Simulation summary

According to r2SCAN, GdV₆Sn₆ (space group P6/mmm) has an average atomic basin volume of gadolinium from Bader analysis of 17.9 Å3, an average atomic basin volume of vanadium from Bader analysis of 13.5 Å3 and an average atomic basin volume of tin from Bader analysis of 25.1 Å3.
According to r2SCAN, Zr₄TiFe₅ (space group P4/mmm) has an average atomic basin volume of zirconium from Bader analysis of 14.7 Å3, an average atomic basin volume of titanium from Bader analysis of 11.1 Å3 and an average atomic basin volume of iron from Bader analysis of 18.3 Å3.
According to r²SCAN+U, Cu₂F₃ (space group Imm2) has an average atomic basin volume of copper from Bader analysis of 10.6 Å3 and an average atomic basin volume of fluorine from Bader analysis of 13.3 Å3.
At the r2SCAN level, Y₆InAl₂ (space group Immm) shows an average atomic basin volume of yttrium from Bader analysis of 23.1 Å3, an average atomic basin volume of indium from Bader analysis of 48.1 Å3 and an average atomic basin volume of aluminum from Bader analysis of 34.9 Å3.
According to r2SCAN, Hf₃TiIn₂C₂ (space group P3m1) has an average atomic basin volume of hafnium from Bader analysis of 14.1 Å3, an average atomic basin volume of titanium from Bader analysis of 10.6 Å3, an average atomic basin volume of indium from Bader analysis of 27.3 Å3 and an average atomic basin volume of carbon from Bader analysis of 14.1 Å3.
According to r²SCAN+U, SrCoPoO5 (space group C2/c) has an average atomic basin volume of strontium from Bader analysis of 17.5 Å3, an average atomic basin volume of cobalt from Bader analysis of 11.5 Å3, an average atomic basin volume of polonium from Bader analysis of 12.1 Å3 and an average atomic basin volume of oxygen from Bader analysis of 15.5 Å3.
According to r²SCAN+rVV10, KPb₂InBr₆ (space group R3) has an average atomic basin volume of potassium from Bader analysis of 22.5 Å3, an average atomic basin volume of lead from Bader analysis of 25.6 Å3, an average atomic basin volume of indium from Bader analysis of 34.7 Å3 and an average atomic basin volume of bromine from Bader analysis of 42.2 Å3.
According to r2SCAN, HfNF (space group R3̄m) has an average atomic basin volume of hafnium from Bader analysis of 10.4 Å3, an average atomic basin volume of nitrogen from Bader analysis of 13.2 Å3 and an average atomic basin volume of fluorine from Bader analysis of 10.9 Å3.